Computed values

hybrid DFT (HSE06) gives a substitutional Li impurity at the Al site neighboring a substitutional Sc impurity at the Al site (Li_Al–Sc_Al) in w-aluminum nitride (charge +1, spin 3/2, about Cs symmetry, nucleus: N with 3 Al at 1.89 to 1.92 Å and 1 Li at 2.07 Å, 3.53 Å from the atom with the most spin, mean of 2 alike) a ¹⁴N HFC principal value Aii (lowest in magnitude) of -4.84 MHz, a nitrogen-14 hyperfine interaction tensor eigenvalue with the middle absolute value of -4.92 MHz, a ¹⁴N HFC tensor principal value of greatest magnitude of 28.8 MHz and a part of the ¹⁴N hyperfine constant a_iso due to core-electron spin polarization of -11.2 MHz.